Compound	Case	Method	Ionisation energy [eV]
Bi5SbSeTe8	neutral Se-on-Te antisite (site 3 of 8) in a sheet, 30-atom cell	r²SCAN+D4	5.46